Calculated properties

* orthorhombic Ca2GeO4 (dicalcium germanate) (#61), (101) surface: r2SCAN meta-GGA surface energy 1.3 J/m2
* LiPd3H4 (Pbam), (120) surface: DFT (PBEsol) surface energy 0.9 J/m2
* monoclinic Y4Cu2O7 (40-3) (#12): r2SCAN+U surface energy 0.8 J/m2
* Ba3MgTe2S3 (P63/m), (12-30) surface: r2SCAN+rVV10 surface energy 0.5 J/m2